First-principles data

| formula | case | functional | remark | isotropic ⁶⁹Ga hyperfine coupling a [MHz] | axial ⁶⁹Ga hyperfine coupling b (A∥ = a + 2b) [MHz] |
|---|---|---|---|---|---|
| gallium nitride | pair made of N-site S and Ga-site Mn, charge 0, spin 5/2, about Cs symmetry, nucleus: Ga with 4 N at 1.91 to 1.96 Å, 3.22 Å from the atom with the most spin, mean of 2 alike | DD-PBE0 on HSE06 geometries | the isotropic part lacks core polarization | 11.2 | 0.76 |